Simulation summary

At the a collision-limit estimate on PBE0-D3(BJ) level, the gas-phase reaction Hf(NMe2)3(OEt) → Hf(NMe2)3 + OEt (remark: not checked against measurements) shows a maximum possible log10 k∞ at 200 °C, k∞ in s⁻¹ of -34.1, a maximum possible log10 k∞ at 300 °C, k∞ in s⁻¹ of -24.8 and a maximum possible log10 k∞ at 400 °C, k∞ in s⁻¹ of -18.2.
At the r2SCAN+rVV10 level, the reaction Si-O + NH3 → Si-NH2 + H-O of one molecule with one Si-O bond in MgSiO3 in non-crystalline form (scission of a representative 1.63 Å bond, with 4 O around the attacked silicon and 2 Si subtending 125° at the leaving oxygen) (remark: a learned potential made the glass; other bonds change too; rough, as the saddle's unstable mode wasn't resolved) shows a change in zero-point energy from the isolated gas molecule and empty glass to the transition state of 0.04 eV.
At the optB88-vdW//r2SCAN+rVV10 level, the reaction O-H* + Hf(NEtMe)4 → O-Hf(NEtMe)3* + HNEtMe (Hf(NEtMe)4 = tetrakis(ethylmethylamido)hafnium) at a full inhibitor layer of bis(dimethylamino)dimethylsilane (bound by SiMe2(NMe2)2 + H* → SiC4H12N* + C2H7N; 1.7 per nm²) on OH-terminated amorphous HfO2 (6.7 OH nm⁻²) (1.19 nm² supercell) (remark: not checked against measurements; a surface atom is drawn up, over an unknown barrier; an unconfirmed saddle; one patch of a glass that a learned potential made) shows a TS energy relative to separated reactants of 0.40 eV, an activation energy from the adsorbed state of 1.73 eV and an ETS(inhibited) − ETS(uninhibited), each at its best site of 2.58 eV.
At the transition-state theory on optB88-vdW//r2SCAN+rVV10 level, the reaction Ru(tmm)(CO)3 → Ru(tmm)(CO)2* + CO (Ru(tmm)(CO)3 = tricarbonyl(trimethylenemethane)ruthenium) on (0001) surface of wurtzite CoO bearing 5.7 bridging OH groups per square nanometre, representing cobalt native oxide (1.40 nm² surface unit cell, gas-phase pressure of 10 Pa) (remark: r2SCAN+rVV10 missed its lab check on sticking probabilities; a lower path may exist; this method nearly closes the oxide's gap) shows a log10 of the rate constant from the adsorbed state in s⁻¹ at 250 °C of 0.4.
According to ωB97M-V/SMD//B3LYP-D4, the first transition state in the aqueous cleavage of the Si-N bond of Si(OH)2-NH in the ring Si(OH)2NH(SiH2NH)3 (a cluster model of silicon nitride) by water (3 further explicit waters, in pure water, associative path; at this point: Si-O forms) has a Si–N(leaving group) Wiberg bond index of 0.74, an IAO charge on the central Si atom of 1.80 e, an IAO partial charge of the leaving nitrogen atom of -1.19 e and a WBI of the forming Si–O bond of 0.19.
At the rev-vdW-DF2 with HSE06 band edges level, substitutional Zn on the Al site in AlIn3As4 (P-43m) (ordered alloy, chemical potentials referenced to the elemental phases) (remark: not checked against measurements) shows a defect formation energy at mid-gap of 0.93 eV and a ground-state defect charge for EF − EV = Eg/2 of -1 e.
According to harmonic transition-state theory on RPBE//rev-vdW-DF2, the surface reaction Zn(C2H5)(ads) + H(ads) → Zn(ads) + C2H6(ads) on Cu(111) has a log10 of the forward reaction rate per site in s⁻¹ at unit coverages and 200 °C of -4.2, a log10 of the forward reaction rate per site in s⁻¹ at unit coverages and 300 °C of -1.2, a log10 of the forward reaction rate per site in s⁻¹ at unit coverages and 400 °C of 0.9 and a lg(k_rev/s⁻¹) at 300 °C, site-normalised, unit coverages of -4.0.
At the ωB97M-V/SMD//B3LYP-D4 level, the aqueous cleavage of the Si-C bond of Si(OH)3-CH2SiH3 (a cluster model of SiC or SiCO) by HF (2 further explicit waters, etchant at 1 mol/L, dissociative path) (remark: this method missed its lab check) shows a Gibbs energy change ΔG for forming the prereaction complex from the separated reactants at 25 °C of 21.3 kJ mol⁻¹, a Gibbs energy of the first transition state relative to the separated reactants (Si-C breaks and 2 H transfers, 25 °C) of 160.3 kJ/mol, a Gibbs free energy of the intermediate (bond cleaved, nothing in its place) relative to the separated reactants at 25 °C of 123.3 kJ mol⁻¹, a ΔG(TS2) vs. separated reactants (Si–F formation, 2 H transfers, 25 °C) of 143.1 kJ mol⁻¹ and a ΔG(separated reactants → product complex) at 25 °C of -84.9 kJ mol⁻¹.
At the r2SCAN molecular dynamics level, one impact of a neutral 25 eV He atom on bare W(100) (incident along the normal, on a line that passes 0.77 Å from W at the top and 1.23 Å from W 1.5 Å below the top, slab at 0 K, depths below the host's highest atom, negative above it) (remark: one trajectory, not a mean) shows a projectile depth at 0.4 fs of -3.42 Å, a projectile depth at 2.2 fs of -2.77 Å, a projectile depth at 4.1 fs of -2.12 Å, a projectile depth at 6 fs of -1.47 Å, a projectile depth at 8.1 fs of -0.84 Å and a projectile depth at 10.4 fs of -0.47 Å.
According to r2SCAN, a Zn atom (bonded to 4 O; to 5 O without the defect; 3.71 Å from the defect) at an O vacancy holding one H (charge +1; as H on metal; the missing O was bonded to 4 Zn; nearest metals Zn at 1.8 Å, Zn at 1.8 Å, Zn at 2.4 Å, Zn at 2.9 Å and Zn at 3.1 Å) in indium zinc oxide (amorphous, 1 In per 5 Zn) (remark: not checked against measurements; a learned potential made the glass; without the cell's charged background, about 0.2 eV higher per unit of positive charge; with the core hole its sign may differ) has an initial-state contribution to the Zn 1s binding energy shift from the average over Zn atoms in the defect-free film of -0.20 eV and a Zn 1s binding energy shift without final-state effects, relative to the same atom in the absence of the defect of 0.15 eV.
According to ωB97X-D3(BJ), the oxidative addition reaction PtCl2(CO) + NH3 → PtH(NH2)Cl2(CO) in the gas phase has a ΔS_rxn at 298 K and 1 bar of -153.3 J/(mol K) and a ZPE correction to ΔH_rxn of 2.8 kJ mol⁻¹.
At the r2SCAN + one-dimensional multiphonon theory with HSE06 coupling level, substitutional Ir on the Si site in quartz (SiO2) (P3221) (net magnetization 0 μB (q = +1), 1 μB (q = 0), metastable geometry for q = 0) (remark: such values missed their lab check badly, and real capture can be far faster) shows a σp (direct multiphonon, 300 K, q = 0) of 1.3e-16 cm².
At the PBEsol on r2SCAN geometries level, Ti diffusing by the vacancy mechanism in AlNi (Pm-3m) (Ni-site substitutional–vacancy pair, vacancy also on the Ni site) (remark: not checked against measurements) shows a solute–vacancy binding energy (positive = attractive) of 0.18 eV.
According to ωB97X-D3(BJ), the reaction WCl5(g) + Si2H6(g) → W(SiH3)Cl4(g) + SiH3Cl(g) has a W–Cl interatomic distance for the bond that reacts in the first reactant of 2.30 Å, a Mayer bond order of the reacting W-Cl bond in the first reactant of 1.10, a q(W) (Hirshfeld, reactant 1) of 0.51 e, a length of the Si-Si bond of the second reactant that undergoes reaction of 2.33 Å, a Si–Si Mayer BO (reacting bond of reactant 2) of 0.95 and a Hirshfeld charge q(Si) at the reaction centre of the second reactant of 0.2 e.
At the harmonic transition-state theory on r2SCAN+rVV10//rev-vdW-DF2 level, the reaction Ru(C2H5)Cp(CO)* → Ru(C2H5)(CO)* + (Cp)* on Ru(10-11) (remark: the same calculation in rev-vdW-DF2 missed its lab check on barriers; a bond is so stretched that an adsorbate may be little more than its pieces; the barrier may be far too high, as the path may not begin at the reactant's lowest pose; the path may not begin at the reactant's pose) shows a log10 kf(200 °C) in s⁻¹ of 2.5, a log10 kf(300 °C) in s⁻¹ of 4.2 and a log10 kf(400 °C) in s⁻¹ of 5.4.
At the LAK on r2SCAN geometries level, an O atom (bonded to 3 In and 1 Zn; 3.10 Å from the defect) at an O vacancy (charge +2; the missing O was bonded to 2 Ga and 1 Zn; nearest metals Zn at 2.1 Å, Ga at 2.3 Å, Ga at 2.8 Å, Zn at 3.1 Å and In at 3.1 Å) in amorphous 2:1:2 indium-gallium-zinc oxide (remark: such values missed their lab check; a learned potential made the glass) shows an oxygen-17 quadrupolar coupling C_Q of 2.99 MHz.
At the r2SCAN+rVV10 level, the 180° wall between polar domains on the (10-10) plane of wurtzite Al0.741Zn0.130Hf0.130N (IDB*-type inversion domain wall (zigzag), one random occupation of a 216-site cell) shows a unit-cell edge a of a single domain of 3.194 Å and a single-domain lattice constant c of 5.020 Å.
At the harmonic transition-state theory on rev-vdW-DF2 level, the reaction Al(CH3CH(CH2)CH3)3* → Al(CH3CH(CH2)CH3)2* + CH3CH(CH2)CH3* on Al-terminated θ-CuAl2(001) precovered with 1.6 acac per nm² (1.83 nm² cell, acac: acetylacetonate) (remark: this method missed its lab check on clean surfaces' barriers; only an estimate, as no saddle converged; may be too fast, as any rise to the separated fragments isn't counted) shows a log10 kf(200 °C) in s⁻¹ of 9.0, a log10 kf(300 °C) in s⁻¹ of 9.6, a log10 kf(400 °C) in s⁻¹ of 10.1 and a base-10 logarithm of the reaction probability per incident gas molecule at 300 °C, if not blocked by the layer of -3.0.
At the harmonic transition-state theory on RPBE//rev-vdW-DF2 level, the bond-breaking step IrF6* → IrF5* + fluorine adatom on iridium (111) with a preadsorbed NH density of 3.9 nm⁻² (surface cell area 1.03 nm²) (remark: the layer has a lower arrangement that the search missed; the barrier may be far too high, as the path may not begin at the reactant's lowest pose; the search may have missed a lower arrangement of the layer; may be too fast, as any rise to the separated fragments isn't counted) shows a log10 kf(200 °C) in s⁻¹ of 4.5, a log10 kf(300 °C) in s⁻¹ of 5.8, a log10 kf(400 °C) in s⁻¹ of 6.8 and a base-10 logarithm of the reaction probability per incident gas molecule at 300 °C, if not blocked by the layer of 0.0.
At the rev-vdW-DF2 level, the elementary step CH3CH(CH)NC(CH3)NCH(CH2)CH3* + * → CH3CH(CH)NC(CH3)NCH(CH)CH3* + H* on Co(0001) (remark: this method missed its lab check) shows an Ea from the adsorbed reactant of 0.56 eV.
At the r2SCAN+rVV10//rev-vdW-DF2 level, Br atom transfer from adsorbed SiBrCl3 to the Si-terminated TaSi2(10-12) surface, leaving SiCl3* (remark: not checked against measurements) shows a reaction energy relative to isolated adsorbed species, without coadsorbate interactions of -1.23 eV.
According to transition-state theory on optB88-vdW//r2SCAN+rVV10 (no better than guessing on published processes), the initial uptake of tricarbonyl(trimethylenemethane)ruthenium after the inhibitor trimethoxy(propyl)silane (100 Pa; a layer with a one-molecule gap in each cell wherever it stays) on bare Ru(0001) versus amorphous Ta2O5 with 4.7 OH per nm² (precursor at 10 Pa) (remark: r2SCAN+rVV10 missed its lab check on sticking probabilities; first steps on ideal surfaces, not a film's selectivity; one patch of a glass that a learned potential made; the slab has a lower form; this approach missed its lab check on selectivity; uptake on Ru(0001) may be too high; uptake on Ta2O5 may be too high) has a log10 of the uptake rate ratio of Ru(0001) to Ta2O5 at 150 °C of 8.1.
According to LDA, B1-phase AlN with Ca occupying 16.7% and Hf occupying 16.7% of cation sites (fully relaxed, single Al32Ca8Hf8N48 SQS) (remark: the same calculation in r2SCAN+rVV10 missed its lab check) has a total energy difference with respect to the wurtzite phase of 123.8 meV per formula unit.
At the ωB97M-V without VV10//ωB97X-D3(BJ) level, gaseous MoCl5(NHMe2) (name: pentachloro(dimethylamine)molybdenum) (remark: not checked against measurements) shows an isotropic static electronic polarizability of 23.7 Å^3.